DFT results

| Compound | Case | Theory | Remark | Result |
|---|---|---|---|---|
| (0001) face of beta-Si3N4 bearing 6.0 NH2 and 6.0 NH species per square nanometre | Si atom (in a molecule with no bond to the surface; bonded to 2 H and 2 N) of intact adsorbed SiH2(NEt2)2, surface coverage 0.67 nm⁻² | HSE06 ΔSCF on r2SCAN+rVV10 geometries | its lab check passed, but had no case like this | core-level Si 2p3/2 binding energy (from the vacuum level of the adsorbate-free surface, calibrated to one measured line) 105.47 eV; core-level Si 2p3/2 binding-energy shift (relative to the substrate's own line) 0.79 eV |
| Si0.5Ge0.5(100) with OH and H coadsorbed at the Si and Ge sites, respectively, of every dimer, on alternate sides of the row | surface Si atom (bonded to O and 2 Si, and to F of the adsorbate; 1.5 Å below the adsorbate-free surface's top heavy atom) beside reacted NF3 (split into F2N (on Ge) and F (on Si)), surface coverage 0.82 nm⁻² | HSE06 ΔSCF on r2SCAN+rVV10 geometries | one random arrangement of the alloy; other products may be lower | core-level Si 2p3/2 binding energy (from the vacuum level of the adsorbate-free surface, calibrated to one measured line) 105.52 eV; core-level Si 2p3/2 binding-energy shift (relative to the substrate's own line) 1.78 eV |
| Si(100)-(2×1), with one OH and one H on each dimer, and every OH on the same side of the row | Si atom (bonded to 2 F, and to O of the surface) of intact adsorbed SiF2, coverage 0.85 per nm² | HSE06 ΔSCF on r2SCAN+rVV10 geometries | its lab check passed, but had no case like this; the surface is metastable, as it has a lower form; at best metastable, as a reacted form is lower | core-level Si 2p3/2 binding energy (from the vacuum level of the adsorbate-free surface, calibrated to one measured line) 106.72 eV; core-level Si 2p3/2 binding-energy shift (relative to the substrate's own line) 3.03 eV |
| bare monoclinic HfO2(-111) | Si atom (bonded to 3 Cl and Si, and to O of the surface) of intact adsorbed Si2Cl6, coverage 0.76 per nm² | PBEsol ΔSCF on r2SCAN+rVV10 geometries | its lab check passed, but had no case like this; at best metastable, as a reacted form is lower | core-level Si 2p3/2 binding energy (from the vacuum level of the adsorbate-free surface, calibrated to one measured line) 107.35 eV |